Computed values

* fluorinated monoclinic HfO2(-111), with 18.3 F per nm², then modified (O replaced by 2 F: 2.3 per nm²), recoil ejection of HfF2 from the surface, 10.04 eV recoil of HfF2 as a whole along the outward surface normal, 5 Hf-F bonds to the surface, Hf 1.52 Å below the highest atom, 1.31 nm² cell, 0 K, single trajectory, departing fragment = kicked atoms plus any ligands still attached, minus any atoms that broke away: r²SCAN molecular dynamics (remark: may be off, as the trajectory didn't conserve energy well) fragment magnetic moment from atomic-sphere integration, t = 20.04 fs 0.00 μ_B, fragment magnetic moment from atomic-sphere integration, t = 38.04 fs 0.00 μ_B, fragment magnetic moment from atomic-sphere integration, t = 59.04 fs 0.00 μ_B, fragment magnetic moment from atomic-sphere integration, t = 89.04 fs 0.00 μ_B, fragment magnetic moment from atomic-sphere integration, t = 130.93 fs 0.00 μ_B, fragment magnetic moment from atomic-sphere integration, t = 177.77 fs 0.00 μ_B